PBEsol run on ZnHg3Te4 [P-43m, #215], Al replacing Hg (AlHg), 16.7% Al finished: lattice parameter a = 6.403 Å, mean dopant-site bond length (CN = 4) = 2.711 Å, relative change in mean atomic volume = -0.065 %
PBEsol run on Si3CO8 [C2, #5] finished: lattice parameter a = 6.568 Å, unit-cell edge length b = 6.560 Å, lattice parameter c = 6.519 Å
PBEsol run on altaite (PbTe) finished: lattice parameter a = 6.436 Å [experiment: a = 6.454 Å (fcc, 298 K)]
PBEsol run on monoclinic HfO2, Zr replacing Hf (ZrHf), 25% Zr finished: lattice parameter a = 5.091 Å, unit-cell edge length b = 5.172 Å, lattice parameter c = 5.258 Å, mean dopant-site bond length (CN = 7) = 2.149 Å, relative change in mean atomic volume = 0.785 %
PBEsol run on Cs3BrI2 [Cmmm, #65] finished: lattice parameter a = 6.295 Å, unit-cell edge length b = 18.72 Å, lattice parameter c = 4.431 Å, mass per unit volume = 4.657 g cm⁻³, average nearest-neighbor distance = 3.779 Å, minimum nearest-neighbour distance = 3.723 Å
r2SCAN+D3(BJ) run on Al4Se3S [P3m1, #156], Ge replacing Al (GeAl) (site 2 of 4), 1 in 16 finished: lattice parameter a = 3.698 Å, lattice parameter c = 16.21 Å, mean dopant-site bond length (CN = 4) = 2.497 Å, relative change in mean atomic volume = -0.378 %
r²SCAN run on Ta4As3P [C2, #5], Sb replacing As (SbAs) (site 2 of 2), 1 in 12 finished: lattice parameter a = 4.850 Å, unit-cell edge length b = 11.68 Å, lattice parameter c = 4.850 Å, mean dopant-site bond length (CN = 6) = 2.708 Å, relative change in mean atomic volume = 1.378 %
PBE+D3(BJ) run on W4Se7Te [P3m1, #156], Sb replacing Se (SbSe) (site 2 of 7), 1 in 21 finished: lattice parameter a = 3.306 Å, lattice parameter c = 25.95 Å, mean dopant-site bond length (CN = 3) = 2.756 Å, relative change in mean atomic volume = 0.449 %
PBE run on SnSi5C6 [P3m1, #156], N replacing C (NC) (site 1 of 6), 5.56% N finished: lattice parameter a = 3.170 Å, lattice parameter c = 15.66 Å, mean dopant-site bond length (CN = 4) = 1.951 Å, relative change in mean atomic volume = -0.570 %
r²SCAN run on SnSi5C3Ge3 [Cm], P substituting for Ge (site 2 of 3), 16.7% P finished: lattice parameter a = 18.90 Å, unit-cell edge length b = 3.529 Å, lattice parameter c = 6.147 Å, mean dopant-site bond length (CN = 4) = 2.382 Å, relative change in mean atomic volume = -0.751 %
PBE run on Cd2SSe [P3m1], P substituting for S, 1 in 9 finished: lattice parameter a = 4.287 Å, lattice parameter c = 7.026 Å, mean dopant-site bond length (CN = 4) = 2.525 Å, relative change in mean atomic volume = 0.059 %
PBE run on Pt4GeSi3 [Pm, #6], Sb replacing Si (SbSi) (site 2 of 3), 1 in 12 finished: lattice parameter a = 5.761 Å, unit-cell edge length b = 3.695 Å, lattice parameter c = 6.078 Å, mean dopant-site bond length (CN = 8) = 2.784 Å, relative change in mean atomic volume = 2.552 %
PBE run on GeSiO4 [Cmmm, #65], Cl replacing O (ClO) (next to 1 Ge and 2 Si), 1 in 16 finished: lattice parameter a = 6.102 Å, unit-cell edge length b = 7.238 Å, lattice parameter c = 2.811 Å, mean dopant-site bond length (CN = 3) = 2.372 Å, relative change in mean atomic volume = 15.88 %
PBE run on FeCo6Pt7 [P4/mmm], Pb substituting for Pt (site 3 of 4), 14.3% Pb finished: lattice parameter a = 2.770 Å, lattice parameter c = 26.09 Å, mean dopant-site bond length (CN = 12) = 2.888 Å, relative change in mean atomic volume = 5.051 %
PBE run on GaAlAsSb [Pmm2], Ti substituting for Al, under -3% of biaxial strain in the (001) plane ({001} on the underlying tetragonal axes), 12.5% Ti finished: lattice parameter a = 4.103 Å, unit-cell edge length b = 4.110 Å, lattice parameter c = 6.185 Å, mean dopant-site bond length (CN = 4) = 2.599 Å, relative change in mean atomic volume = 0.747 %
r²SCAN run on InSc2Y3N6 [P2/m, #10] finished: lattice parameter a = 5.811 Å, unit-cell edge length b = 3.362 Å, lattice parameter c = 8.209 Å, mass per unit volume = 5.753 g cm⁻³, average nearest-neighbor distance = 2.329 Å, mean In–neighbor distance (6 nearest neighbors) = 2.435 Å